Calculated properties

Crystal	System	Method	Remark	Result
gaseous Se(CF3)	name: (trifluoromethyl)selenium	binary-encounter-Bethe (BEB) theory on G0W0 levels//ωB97X-D3(BJ)	not checked against measurements	total ionization cross section at an incident electron energy of 12 eV 0.299 Å²; total ionization cross section at an incident electron energy of 15 eV 1.02 Å²; total ionization cross section at an incident electron energy of 20 eV 2.43 Å²; total ionization cross section at an incident electron energy of 30 eV 5.05 Å²; total ionization cross section at an incident electron energy of 50 eV 7.60 Å²; total ionization cross section at an incident electron energy of 70 eV 8.45 Å²
gaseous CuHCl	name: chlorohydridocopper	binary-encounter-Bethe (BEB) theory on Hartree-Fock orbitals with an ωB97M-V threshold	not checked against measurements	total ionization cross section at an incident electron energy of 12 eV 0.276 Å²
gaseous GaH3(CO)	name: carbonyltrihydridogallium	binary-encounter-Bethe (BEB) theory on G0W0 levels//ωB97X-D3(BJ)	not checked against measurements	total ionization cross section at an incident electron energy of 12 eV 0.273 Å²; total ionization cross section at an incident electron energy of 15 eV 1.10 Å²; total ionization cross section at an incident electron energy of 20 eV 2.53 Å²; total ionization cross section at an incident electron energy of 30 eV 4.80 Å²; total ionization cross section at an incident electron energy of 50 eV 6.72 Å²; total ionization cross section at an incident electron energy of 70 eV 7.21 Å²
gaseous ScCl3(AsH3)	name: (arsine)trichloroscandium	binary-encounter-Bethe (BEB) theory on G0W0 levels//ωB97X-D3(BJ)	not checked against measurements	total ionization cross section at an incident electron energy of 12 eV 0.259 Å²; total ionization cross section at an incident electron energy of 15 eV 3.15 Å²; total ionization cross section at an incident electron energy of 20 eV 8.07 Å²; total ionization cross section at an incident electron energy of 30 eV 14.2 Å²; total ionization cross section at an incident electron energy of 50 eV 18.5 Å²; total ionization cross section at an incident electron energy of 70 eV 19.0 Å²
gaseous PF2Br	name: bromodifluorophosphine	binary-encounter-Bethe (BEB) theory on G0W0 levels//ωB97X-D3(BJ)	not checked against measurements	total ionization cross section at an incident electron energy of 12 eV 0.180 Å²; total ionization cross section at an incident electron energy of 15 eV 1.16 Å²; total ionization cross section at an incident electron energy of 20 eV 2.91 Å²; total ionization cross section at an incident electron energy of 30 eV 5.74 Å²; total ionization cross section at an incident electron energy of 50 eV 8.22 Å²; total ionization cross section at an incident electron energy of 70 eV 8.90 Å²
gaseous [TaCl5]2	name: tantalum pentachloride dimer	binary-encounter-Bethe (BEB) theory on G0W0 levels//ωB97X-D3(BJ)	not checked against measurements	total ionization cross section at an incident electron energy of 12 eV 0.397 Å²; total ionization cross section at an incident electron energy of 15 eV 5.36 Å²; total ionization cross section at an incident electron energy of 20 eV 16.2 Å²; total ionization cross section at an incident electron energy of 30 eV 30.0 Å²; total ionization cross section at an incident electron energy of 50 eV 40.5 Å²; total ionization cross section at an incident electron energy of 70 eV 42.2 Å²
gaseous SnF3(NH2)	name: amidotrifluorotin	binary-encounter-Bethe (BEB) theory on G0W0 levels//ωB97X-D3(BJ)	not checked against measurements	total ionization cross section at an incident electron energy of 12 eV 0.0137 Å²; total ionization cross section at an incident electron energy of 15 eV 0.249 Å²; total ionization cross section at an incident electron energy of 20 eV 1.78 Å²; total ionization cross section at an incident electron energy of 30 eV 4.62 Å²; total ionization cross section at an incident electron energy of 50 eV 7.53 Å²; total ionization cross section at an incident electron energy of 70 eV 8.61 Å²
gaseous GeCl3(dmae)	name: trichloro(2-dimethylaminoethoxy)germane	binary-encounter-Bethe (BEB) theory on G0W0 levels//ωB97X-D3(BJ)	not checked against measurements	total ionization cross section at an incident electron energy of 12 eV 0.669 Å²; total ionization cross section at an incident electron energy of 15 eV 3.72 Å²; total ionization cross section at an incident electron energy of 20 eV 10.0 Å²; total ionization cross section at an incident electron energy of 30 eV 19.3 Å²; total ionization cross section at an incident electron energy of 50 eV 26.9 Å²; total ionization cross section at an incident electron energy of 70 eV 28.4 Å²
gaseous ZrCl4(NH3)	name: amminetetrachlorozirconium	binary-encounter-Bethe (BEB) theory on G0W0 levels//ωB97X-D3(BJ)	not checked against measurements	total ionization cross section at an incident electron energy of 12 eV 0.227 Å²; total ionization cross section at an incident electron energy of 15 eV 3.22 Å²; total ionization cross section at an incident electron energy of 20 eV 8.39 Å²; total ionization cross section at an incident electron energy of 30 eV 15.1 Å²; total ionization cross section at an incident electron energy of 50 eV 20.3 Å²; total ionization cross section at an incident electron energy of 70 eV 21.2 Å²
gaseous WF5(NiPr2)	name: (diisopropylamido)pentafluorotungsten	binary-encounter-Bethe (BEB) theory on G0W0 levels//ωB97X-D3(BJ)	not checked against measurements	total ionization cross section at an incident electron energy of 12 eV 0.177 Å²; total ionization cross section at an incident electron energy of 15 eV 1.42 Å²; total ionization cross section at an incident electron energy of 20 eV 6.75 Å²; total ionization cross section at an incident electron energy of 30 eV 15.9 Å²; total ionization cross section at an incident electron energy of 50 eV 24.6 Å²; total ionization cross section at an incident electron energy of 70 eV 27.5 Å²
gaseous OCH3	name: methoxy radical	binary-encounter-Bethe (BEB) theory on G0W0 levels//ωB97X-D3(BJ)	not checked against measurements	total ionization cross section at an incident electron energy of 12 eV 0.0440 Å²; total ionization cross section at an incident electron energy of 15 eV 0.306 Å²; total ionization cross section at an incident electron energy of 20 eV 1.16 Å²; total ionization cross section at an incident electron energy of 30 eV 2.66 Å²; total ionization cross section at an incident electron energy of 50 eV 4.09 Å²; total ionization cross section at an incident electron energy of 70 eV 4.53 Å²
gaseous HfO(OH)2	name: dihydroxooxohafnium	binary-encounter-Bethe (BEB) theory on G0W0 levels//ωB97X-D3(BJ)	not checked against measurements	total ionization cross section at an incident electron energy of 12 eV 0.385 Å²; total ionization cross section at an incident electron energy of 15 eV 1.76 Å²; total ionization cross section at an incident electron energy of 20 eV 3.96 Å²; total ionization cross section at an incident electron energy of 30 eV 6.94 Å²; total ionization cross section at an incident electron energy of 50 eV 9.66 Å²; total ionization cross section at an incident electron energy of 70 eV 10.5 Å²